Computed values

According to AM05, the (100) surface of HfRhNiZn (space group I-4m2) (8.1 Å film) has a calculated bandgap of 0.00 eV.

According to DFT-LDA, the trigonal bismuth(III) fluoride(0001) surface (10.7 Å thick film) has an ionisation energy of 8.70 eV.